PtCoGe (P3m1) was studied in PBEsol, where its compression modulus equals 165 GPa.
A neutral C vacancy in YFe2Ga2C (P4/mmm) (24-atom cell) was studied in PBEsol, where its average DOS within approximately ±0.4 eV of the Fermi level equals 0.702 states/eV per atom, its spin polarization near EF equals -7.90 %, its total spin magnetic moment of the cell equals 1.032 Bohr magnetons and its highest spin moment of any atom equals 0.232 Bohr magnetons.
Sc3Cu2Ga9 (Immm) was studied in HSE06, where its average DOS within approximately ±0.4 eV of the Fermi level equals 0.286 states/eV per atom.
Sn substituting for Al in Ga3AlBAs5 (Imm2) (1 in 5) was studied in r2SCAN, where its calculated widest DOS gap near the Fermi level EF equals 0.773 eV and its calculated E_gap (HOMO-LUMO) equals 0.000 eV.